Computed values

At the r²SCAN+rVV10 level, HfCaSb (space group P4/nmm) shows a number of 5d electrons per hafnium atom in filled states of 3.3, a band center ε_5d − E_F of occupied Hf states of -1.48 eV, a number of 5s electrons per antimony atom in filled states of 1.6, a band center ε_5s − E_F of occupied Sb states of -9.89 eV, a number of 5p electrons per antimony atom in filled states of 4.3 and a band center ε_5p − E_F of occupied Sb states of -3.10 eV. According to r²SCAN+rVV10, Ba6Se5S (space group C2/m) has a number of 5p electrons per barium atom in filled states of 6.0, a band center ε_5p − E_VBM of occupied Ba states of -11.87 eV, a number of 4p electrons per selenium atom in filled states of 5.5, a band center ε_4p − E_VBM of occupied Se states of -0.81 eV, a number of 3p electrons per sulfur atom in filled states of 5.5 and a band center ε_3p − E_VBM of occupied S states of -0.97 eV. At the r2SCAN meta-GGA level, Ga2CoSc6 (space group P-62m) shows a number of 4p electrons per gallium atom in filled states of 2.8 and a band center ε_4p − E_F of occupied Ga states of -1.78 eV. At the r²SCAN+rVV10 level, GaLaCs2Cl6 (space group Fm-3m) shows a number of 5p electrons per cesium atom in filled states of 6.0, a band center ε_5p − E_VBM of occupied Cs states of -8.25 eV, a number of 5d electrons per lanthanum atom in filled states of 1.7, a number of 4f electrons per lanthanum atom in filled states of 0.2, a band center ε_4f − E_VBM of occupied La states of -2.55 eV and a number of 4s electrons per gallium atom in filled states of 1.9. According to r2SCAN meta-GGA, GaTaO4 (space group C2/m) has a number of 4s electrons per gallium atom in filled states of 0.5, a band center ε_4s − E_VBM of occupied Ga states of -5.62 eV, a number of 4p electrons per gallium atom in filled states of 0.7, a band center ε_4p − E_VBM of occupied Ga states of -3.53 eV, a number of 5d electrons per tantalum atom in filled states of 2.3 and a band center ε_5d − E_VBM of occupied Ta states of -3.62 eV. According to r2SCAN meta-GGA, InZn4Ba2Si3 (space group P-4m2) has a number of 5p electrons per barium atom in filled states of 6.0, a band center ε_5p − E_F of occupied Ba states of -13.38 eV, a number of 3d electrons per zinc atom in filled states of 10, a band center ε_3d − E_F of occupied Zn states of -7.48 eV, a number of 5s electrons per indium atom in filled states of 1.5 and a band center ε_5s − E_F of occupied In states of -5.41 eV. At the r2SCAN meta-GGA level, half-Heusler NiMnSb shows a number of 3d electrons per manganese atom in filled states of 5.6, a band center ε_3d − E_F of occupied Mn states of -3.02 eV, a number of 3d electrons per nickel atom in filled states of 9.0, a band center ε_3d − E_F of occupied Ni states of -2.18 eV, a number of 5s electrons per antimony atom in filled states of 1.7 and a band center ε_5s − E_F of occupied Sb states of -10.16 eV. According to r2SCAN meta-GGA, Pt3NiGe (space group Pnma) has a number of 4p electrons per germanium atom in filled states of 2.7 and a band center ε_4p − E_F of occupied Ge states of -5.45 eV. According to r2SCAN meta-GGA, Cu2BaSe2 (space group I4/mmm) has a number of 5p electrons per barium atom in filled states of 6.0, a band center ε_5p − E_VBM of occupied Ba states of -13.86 eV, a number of 3d electrons per copper atom in filled states of 9.8, a band center ε_3d − E_VBM of occupied Cu states of -2.05 eV, a number of 4p electrons per selenium atom in filled states of 5.2 and a band center ε_4p − E_VBM of occupied Se states of -3.61 eV. At the r²SCAN+U level, Ag2Co3(P2O7)2 (space group P-1) shows a number of 4d electrons per silver atom in filled states of 9.9, a band center ε_4d − E_VBM of occupied Ag states of -1.39 eV, a number of 3d electrons per cobalt atom in filled states of 7.2, a band center ε_3d − E_VBM of occupied Co states of -2.57 eV, a number of 3p electrons per phosphorus atom in filled states of 1.1 and a band center ε_3p − E_VBM of occupied P states of -6.26 eV. At the r2SCAN meta-GGA level, Ti4NiZn3 (space group P4/mmm) shows a number of 3d electrons per titanium atom in filled states of 3.1, a band center ε_3d − E_F of occupied Ti states of -1.75 eV, a number of 3d electrons per nickel atom in filled states of 8.8, a band center ε_3d − E_F of occupied Ni states of -2.55 eV, a number of 3d electrons per zinc atom in filled states of 9.9 and a band center ε_3d − E_F of occupied Zn states of -7.47 eV. At the r2SCAN meta-GGA level, RhEu2La (space group Cmcm) shows a number of 4f electrons per europium atom in filled states of 6.8, a band center ε_4f − E_F of occupied Eu states of -0.49 eV, a number of 4d electrons per rhodium atom in filled states of 8.3 and a band center ε_4d − E_F of occupied Rh states of -2.54 eV. According to r²SCAN+U, FeAc2LiO6 (space group Fm-3m) has a number of 3d electrons per iron atom in filled states of 5.6, a band center ε_3d − E_VBM of occupied Fe states of -5.31 eV, a number of 6d electrons per actinium atom in filled states of 1.0, a band center ε_6d − E_VBM of occupied Ac states of -2.43 eV, a number of 5f electrons per actinium atom in filled states of 0.4 and a band center ε_5f − E_VBM of occupied Ac states of -2.07 eV. At the r2SCAN meta-GGA level, WV6Nb (space group Amm2) shows a number of 4d electrons per niobium atom in filled states of 4.5, a band center ε_4d − E_F of occupied Nb states of -1.92 eV, a number of 3d electrons per vanadium atom in filled states of 3.9, a band center ε_3d − E_F of occupied V states of -1.42 eV, a number of 5d electrons per tungsten atom in filled states of 5.1 and a band center ε_5d − E_F of occupied W states of -2.11 eV. At the r2SCAN meta-GGA level, AuAg2Sb (space group P4/mmm) shows a number of 4d electrons per silver atom in filled states of 9.9, a band center ε_4d − E_F of occupied Ag states of -4.90 eV, a number of 5d electrons per gold atom in filled states of 9.7, a band center ε_5d − E_F of occupied Au states of -4.63 eV, a number of 5s electrons per antimony atom in filled states of 1.8 and a band center ε_5s − E_F of occupied Sb states of -9.48 eV. At the r2SCAN meta-GGA level, NiCrTi2 (space group Fm-3m) shows a number of 3d electrons per titanium atom in filled states of 2.9, a band center ε_3d − E_F of occupied Ti states of -1.80 eV, a number of 3d electrons per chromium atom in filled states of 5.5, a band center ε_3d − E_F of occupied Cr states of -1.06 eV, a number of 3d electrons per nickel atom in filled states of 8.7 and a band center ε_3d − E_F of occupied Ni states of -2.72 eV. According to r2SCAN meta-GGA, PdIr3Zr4 (space group Pm) has a number of 4d electrons per zirconium atom in filled states of 2.9, a band center ε_4d − E_F of occupied Zr states of -2.75 eV, a number of 5d electrons per iridium atom in filled states of 8.0, a band center ε_5d − E_F of occupied Ir states of -3.09 eV, a number of 4d electrons per palladium atom in filled states of 9.2 and a band center ε_4d − E_F of occupied Pd states of -3.90 eV. At the r²SCAN+rVV10 level, AgOs2O2Br6 (space group Cm) shows a number of 4d electrons per silver atom in filled states of 9.9, a band center ε_4d − E_F of occupied Ag states of -2.36 eV, a number of 5d electrons per osmium atom in filled states of 6.0, a band center ε_5d − E_F of occupied Os states of -3.52 eV, a number of 2p electrons per oxygen atom in filled states of 4.7 and a band center ε_2p − E_F of occupied O states of -5.90 eV. At the r2SCAN meta-GGA level, GaTb4SbS9 (space group Aea2) shows a number of 5d electrons per terbium atom in filled states of 1.8, a number of 4s electrons per gallium atom in filled states of 0.9, a band center ε_4s − E_VBM of occupied Ga states of -7.49 eV, a number of 4p electrons per gallium atom in filled states of 1.7, a number of 5s electrons per antimony atom in filled states of 1.8 and a band center ε_5s − E_VBM of occupied Sb states of -7.97 eV. According to r2SCAN meta-GGA, Sc2GeO5 (space group C2/c) has a number of 3d electrons per scandium atom in filled states of 1.1, a band center ε_3d − E_VBM of occupied Sc states of -2.33 eV, a number of 4s electrons per germanium atom in filled states of 0.5, a band center ε_4s − E_VBM of occupied Ge states of -6.60 eV, a number of 4p electrons per germanium atom in filled states of 0.9 and a band center ε_4p − E_VBM of occupied Ge states of -3.78 eV. According to r2SCAN meta-GGA, CuMg3Y2 (space group P63/mmc) has a number of 4d electrons per yttrium atom in filled states of 2.4, a band center ε_4d − E_F of occupied Y states of -1.34 eV, a number of 3d electrons per copper atom in filled states of 9.8 and a band center ε_3d − E_F of occupied Cu states of -2.80 eV. At the r2SCAN meta-GGA level, 4H-SiC (space group P63mc) shows a number of 3p electrons per silicon atom in filled states of 2.0, a number of 2p electrons per carbon atom in filled states of 3.8 and a band center ε_2p − E_VBM of occupied C states of -3.68 eV. According to r2SCAN meta-GGA, Y4CSe (space group P2/m) has a number of 4d electrons per yttrium atom in filled states of 2.0, a band center ε_4d − E_F of occupied Y states of -1.98 eV, a number of 2p electrons per carbon atom in filled states of 3.4, a band center ε_2p − E_F of occupied C states of -2.35 eV, a number of 4p electrons per selenium atom in filled states of 4.5 and a band center ε_4p − E_F of occupied Se states of -4.81 eV. At the r²SCAN+rVV10 level, Bi2TlKCs2 (space group Ibam) shows a number of 5p electrons per cesium atom in filled states of 6.0, a band center ε_5p − E_VBM of occupied Cs states of -9.67 eV, a number of 3p electrons per potassium atom in filled states of 6.0, a band center ε_3p − E_VBM of occupied K states of -14.84 eV, a number of 6s electrons per thallium atom in filled states of 1.4 and a band center ε_6s − E_VBM of occupied Tl states of -5.88 eV. At the r2SCAN meta-GGA level, YSc3 (space group Cmcm) shows a number of 4d electrons per yttrium atom in filled states of 2.3, a band center ε_4d − E_F of occupied Y states of -1.11 eV, a number of 3d electrons per scandium atom in filled states of 1.8 and a band center ε_3d − E_F of occupied Sc states of -0.92 eV. According to r2SCAN meta-GGA, Sn4SrNa2 (space group C2/c) has a number of 5s electrons per tin atom in filled states of 1.6, a band center ε_5s − E_F of occupied Sn states of -7.14 eV, a number of 5p electrons per tin atom in filled states of 3.0 and a band center ε_5p − E_F of occupied Sn states of -2.37 eV. At the r2SCAN meta-GGA level, Ga6RuCo5 (space group Cmmm) shows a number of 4p electrons per gallium atom in filled states of 2.3 and a band center ε_4p − E_F of occupied Ga states of -4.62 eV. At the r2SCAN meta-GGA level, ZnRh6As4 (space group P-6m2) shows a number of 4d electrons per rhodium atom in filled states of 8.3, a band center ε_4d − E_F of occupied Rh states of -2.84 eV, a number of 3d electrons per zinc atom in filled states of 10, a band center ε_3d − E_F of occupied Zn states of -7.53 eV, a number of 4s electrons per arsenic atom in filled states of 1.6 and a band center ε_4s − E_F of occupied As states of -12.42 eV. According to r²SCAN+rVV10, Ba2GeO2Te2 (space group P21/m) has a number of 2p electrons per oxygen atom in filled states of 5.1, a band center ε_2p − E_VBM of occupied O states of -3.20 eV, a number of 5s electrons per tellurium atom in filled states of 1.8, a band center ε_5s − E_VBM of occupied Te states of -10.26 eV, a number of 5p electrons per tellurium atom in filled states of 4.8 and a band center ε_5p − E_VBM of occupied Te states of -1.62 eV. According to r²SCAN+rVV10, VPd3Te4 (space group P-43m) has a number of 5p electrons per tellurium atom in filled states of 4.2 and a band center ε_5p − E_F of occupied Te states of -3.31 eV. At the r2SCAN meta-GGA level, NiSiAsP2 (space group Cm) shows a number of 3d electrons per nickel atom in filled states of 8.8, a band center ε_3d − E_F of occupied Ni states of -3.18 eV, a number of 3p electrons per silicon atom in filled states of 2.6, a number of 4s electrons per arsenic atom in filled states of 1.7, a band center ε_4s − E_F of occupied As states of -11.55 eV and a number of 4p electrons per arsenic atom in filled states of 3.3. At the r²SCAN+U level, KPuO3 (space group Pm-3m) shows a number of 3p electrons per potassium atom in filled states of 5.9, a band center ε_3p − E_VBM of occupied K states of -12.07 eV, a number of 6d electrons per plutonium atom in filled states of 1.5, a band center ε_6d − E_VBM of occupied Pu states of -3.10 eV, a number of 5f electrons per plutonium atom in filled states of 4.6 and a band center ε_5f − E_VBM of occupied Pu states of -1.85 eV.